| Crystal | Case | Functional | Remark | Result |
|---|---|---|---|---|
| the gas-phase reaction In(tBu)Cl2 → InHCl2 + Me2C=CH2 | - | ωB97M-V//PBE0-D3(BJ) | not checked against measurements | activation enthalpy at 298 K (one step) 208.0 kJ/mol; Gibbs energy of activation at 298 K and 1 bar (one step) 213 kJ/mol; Gibbs energy of activation at 500 K and 1 bar (one step) 215 kJ/mol; Gibbs energy of activation at 700 K and 1 bar (one step) 218 kJ/mol |
| reaction of MoF$_{6}$ with HCl to form MoClF$_{5}$ and HF in the gas phase | - | r2SCAN-D4//ωB97X-D3(BJ) | the same calculation in ωB97M-V missed its lab check on activation energies; part of the path wasn't followed, so the barrier may be higher | activation enthalpy at 298 K (from separated reactants, singlet path) 75.3 kJ/mol |
| the gas-phase reaction Si(CH3)3(N(C(CH3)(NCH3))(CH3)) → HMe-amd + Si(CH2)(CH3)2 | HMe-amd: N,N'-dimethylacetamidine | RPBE//PBE0-D3(BJ) | the same calculation in ωB97M-V missed its lab check on main-group barriers | activation enthalpy at 298 K (one step) 250.8 kJ/mol |
| gas-phase reaction SiH2Cl2 + HF → SiH2FCl + HCl | - | ωB97M(2)//PBE0-D3(BJ) | not checked against measurements; the barrier from the reactants' complex may be much higher | activation enthalpy at 298 K (one step, from separated reactants) 106.5 kJ/mol |
| gas-phase ligand exchange SiH(N(CH3)2)3 + AlH3 → SiH2(N(CH3)2)2 + AlH2(N(CH3)2) | - | r2SCAN-D4//ωB97X-D3(BJ) | not checked against measurements; the saddle lies below the separated products | activation enthalpy at 298 K (from separated reactants, singlet path) -66.1 kJ/mol |
| gas-phase reaction SbH2(NHtBu) → SbH + tBuNH2 | - | r2SCAN-D4//PBE0-D3(BJ) | not checked against measurements; the products need a change of spin | activation enthalpy at 298 K (one step) 159.7 kJ/mol |
| the gas-phase oxidative addition Ir(hfac)(CO)2 + H2 → IrH2(hfac)(CO)2 | hfac: hexafluoroacetylacetonate | ωB97M-V//ωB97X-D3(BJ) | this method missed its lab check on activation energies | activation enthalpy at 298 K (from separated reactants, singlet path) 83.5 kJ/mol |
| the gas-phase silylation MoOCl4 + SiH4 → MoO(SiH3)Cl3 + HCl | - | r2SCAN-D4//ωB97X-D3(BJ) (ωB97X-V for some structures) | not checked against measurements | activation enthalpy at 298 K (from separated reactants, singlet path) 110.4 kJ/mol |
| the gas-phase reaction MgMe2 + H2O → MgMe(OH) + CH4 | - | r2SCAN-D4//PBE0-D3(BJ) | not checked against measurements; the reactants first form a complex; the barrier from the reactants' complex may be much higher | activation enthalpy at 298 K (one step, from separated reactants) -51.3 kJ/mol |
| gas-phase reaction Fe(Me-amd)3 + H2O → Fe(OH)(Me-amd)2 + HMe-amd | Me-amd: N,N'-dimethylacetamidinato | ωB97M(2)//PBE0-D3(BJ) | not checked against measurements; the saddle lies below the separated products; a ground state's spin is unsure; the barrier from the reactants' complex may be much higher | activation enthalpy at 298 K (one step, from separated reactants) 7.0 kJ/mol |
| protonolysis reaction NbF$_{5}$ + HN(CH$_{3}$)$_{2}$ → Nb(N(CH$_{3}$)$_{2}$)F$_{4}$ + HF in the gas phase | - | ωB97M-V//ωB97X-D3(BJ) | this method missed its lab check on activation energies; the saddle lies below the separated products | activation enthalpy at 298 K (from separated reactants, singlet path) 36.9 kJ/mol |
| gas-phase reaction P(NMe2)3 + NH3 → P(NH2)(NMe2)2 + HNMe2 | - | r2SCAN-D4//PBE0-D3(BJ) | not checked against measurements; the barrier from the reactants' complex may be much higher | activation enthalpy at 298 K (one step, from separated reactants) 170.2 kJ/mol |
| the gas-phase oxidative addition Ir(acac)(cod) + NH3 → IrH(acac)(NH2)(cod) | acac: acetylacetonate, cod: 1,5-cyclooctadiene | r2SCAN-D4//ωB97X-D3(BJ) | the same calculation in ωB97M-V missed its lab check on activation energies | activation enthalpy at 298 K (from separated reactants, singlet path) 116.6 kJ/mol |
| gas-phase reaction Ta(NtBu)(NMe2)3 + H2 → Ta(NtBu)H(NMe2)2 + HNMe2 | - | PBE0-D3(BJ) | not checked against measurements | activation enthalpy at 298 K (one step, from separated reactants) 95.4 kJ/mol; activation entropy at 298 K and 1 bar (one step, from separated reactants) -110 J/(mol K) |
| gas-phase silylation CoCp(CO)2 + SiH4 → Co(SiH3)(CO)2 + CpH | - | r2SCAN-D4//ωB97X-D3(BJ) | not checked against measurements; the saddle lies below the separated products | activation enthalpy at 298 K (from separated reactants, triplet path) 160.1 kJ/mol |
| gas-phase reaction cyclo[CH(SiCl3)CHCHCHCH] → cyclo[C(SiCl2)CHCHCHCH] + HCl | - | PBE0-D3(BJ) | the same calculation in ωB97M-V missed its lab check on main-group barriers; the saddle lies below the separated products | activation enthalpy at 298 K (one step) 280.5 kJ/mol; activation entropy at 298 K and 1 bar (one step) 11 J/(mol K) |
| gas-phase reaction MoOCl3 + SiH4 → Mo(O)HCl2 + SiH3Cl | - | ωB97M(2)//PBE0-D3(BJ) | not checked against measurements | activation enthalpy at 298 K (one step, from separated reactants) 53.1 kJ/mol |
| the gas-phase reaction MoHF4 → MoF3 + HF | - | PBE0-D3(BJ) | not checked against measurements; the products need a change of spin | activation enthalpy at 298 K (one step) 152.5 kJ/mol; activation entropy at 298 K and 1 bar (one step) 9 J/(mol K) |
| gas-phase reaction GaMe2(NEtMe) → GaMe2(NHMe) + C2H4 | - | r2SCAN-D4//PBE0-D3(BJ) | not checked against measurements | activation enthalpy at 298 K (one step) 272.6 kJ/mol |
| gas-phase reaction WF6 + NH3 → WF5(NH2) + HF | - | ωB97M(2)//PBE0-D3(BJ) | not checked against measurements; the barrier from the reactants' complex may be much higher | activation enthalpy at 298 K (one step, from separated reactants) 90.9 kJ/mol |
| gas-phase reaction Al(CH3)ClF → AlCl + CH3F | - | PBE0-D3(BJ) | the same calculation in ωB97M-V missed its lab check on main-group barriers | activation enthalpy at 298 K (one step) 426.9 kJ/mol; activation entropy at 298 K and 1 bar (one step) 6 J/(mol K) |
| the gas-phase protolysis TaCl5 + HCOOH → Ta(HCOO)Cl4 + HCl | - | PBE0-D3(BJ)//ωB97X-D3(BJ) | the same calculation in ωB97M-V missed its lab check on activation energies | activation enthalpy at 298 K (from separated reactants, singlet path) 4.0 kJ/mol |
| the gas-phase reaction SnH3Me → SnH2 + CH4 | - | CCSD(T)//PBE0-D3(BJ) | not checked against measurements | activation enthalpy at 298 K (one step) 224.5 kJ/mol |
| gas-phase reaction ZnCl(OiPr) → ZnHCl + Me2CO | - | ωB97M-V//PBE0-D3(BJ) in PySCF | not checked against measurements | activation enthalpy at 298 K (one step) 125.2 kJ/mol |